Mo2 Se3 Te3 Ti1 [Cm, #8] by rev-vdW-DF2 → volume 23.3 Å³/atom
S1 Te1 Zn2 [P-4m2, #115] by Stillinger-Weber (force field) → volume 24.2 Å³/atom
intermetallic Hf$_{2}$WPt [Cmmm, #65] by PET-OMat-S (machine-learned potential) → volume 18.3 Å³/atom
intermetallic TiNiAl$_{2}$ [P4/mmm, #123] by GGA-PBEsol → volume 13.7 Å³/atom
Br2 Cl4 Cs1 Rb1 Ru1 [I-4m2, #119] by AM05 → volume 30.5 Å³/atom
tin selenide SnSe$_{5}$ [C2/m, #12] by MACE-MPA-0+D3(BJ) (machine-learned potential) → volume 25.1 Å³/atom
BaSnS3 [Pnma] by r²SCAN+D3(BJ) → volume 24.4 Å³/atom
intermetallic Ag$_{4}$In [R-3m, #166] by r²SCAN → volume 18.6 Å³/atom
In4TeSe2S [P2/m] by HSE06+D3 → volume 31.0 Å³/atom
strontium cadmium bismuth antimonide Sr$_{4}$Cd$_{2}$BiSb$_{3}$ [Cm, #8] by r²SCAN → volume 34.5 Å³/atom
Zn2Si2PAs3 [C2] by PET-MAD-S 1.6+D3(BJ) (machine-learned potential) → volume 20.5 Å³/atom
As1 B4 P3 [P-43m, #215] by HSE06 → volume 12.0 Å³/atom
lithium aluminum telluride LiAlTe$_{2}$ [I-42d, #122] by HSE06 → volume 30.0 Å³/atom
As4 Ge1 Sn1 Zn2 [I-4, #82] by LDA → volume 23.6 Å³/atom
barium aluminum gallium oxide Ba$_{2}$Al$_{3}$GaO$_{8}$ [P3, #143] by r²SCAN → volume 15.1 Å³/atom
intermetallic Ca$_{4}$Rh$_{2}$Zn$_{3}$ [C2/m, #12] by GGA-PBEsol → volume 22.6 Å³/atom
scandium oxide ScO$_{2}$ [C2/m, #12] by r²SCAN+D3(BJ) → volume 10.4 Å³/atom
cesium strontium bismuth bromide CsSrBiBr$_{6}$ [P312, #149] by r²SCAN → volume 45.2 Å³/atom
Ni1 O2 S1 Sr1 [Cmcm, #63] by r²SCAN → volume 15.1 Å³/atom
intermetallic HfCoZn [P2$_{1}$/m, #11] by GGA-PBEsol → volume 14.5 Å³/atom
Rb2MnHgCl6 [Fm-3m] by MACE-MPA-0 (machine-learned potential) (remark: not the ground state) → volume 28.3 Å³/atom
yttrium scandium silver sulfide YSc$_{2}$Ag$_{3}$S$_{6}$ [P31m, #157] by HSE06 → volume 21.8 Å³/atom
Ge2 Hg1 Te8 Zn3 [C2, #5] by r²SCAN → volume 31.2 Å³/atom
Zn2ZrGe2 [Cmcm] by GGA-PBEsol → volume 16.2 Å³/atom
intermetallic V$_{6}$Co$_{5}$Ir [Immm, #71] by GGA-PBEsol → volume 12.0 Å³/atom
Cs2CaCl2IBr [Cmcm] by r²SCAN → volume 39.6 Å³/atom
intermetallic Pt$_{2}$Ag$_{3}$ [I4/mmm, #139] by SevenNet-0 (machine-learned potential) → volume 16.9 Å³/atom
hafnium vanadium molybdenum oxide HfV$_{2}$MoO$_{6}$ [R3, #146] by GGA-PBEsol → volume 10.5 Å³/atom
intermetallic HfSc$_{2}$Ru$_{2}$Ga [I4/mmm, #139] by r²SCAN+SOC → volume 17.2 Å³/atom
yttrium bismuth niobium oxide YBiNb$_{2}$O$_{8}$ [I-4, #82] by LDA → volume 12.3 Å³/atom
intermetallic MnPtCu$_{2}$ [I4/mmm, #139] by r²SCAN → volume 13.2 Å³/atom
CuAl5 [Pmmm] by r²SCAN → volume 15.1 Å³/atom